{"formula": "gaseous Hf(CH2Ph)Cl3", "case": "name: (benzyl)trichlorohafnium", "xc": "ωB97M-V//ωB97X-D3(BJ)", "C 2p share of the extra electron's orbital in the rearranged anion [%]": 51, "Hf 5d share of the extra electron's orbital in the rearranged anion [%]": 28, "Cl 3p share of the extra electron's orbital in the rearranged anion [%]": 6, "H 1s share of the extra electron's orbital in the rearranged anion [%]": 4, "share of the extra electron's orbital in the rearranged anion that lies outside the free atoms' occupied shells [%]": 9, "root-mean-square radius of the extra electron's orbital in the rearranged anion [Å]": 2.3}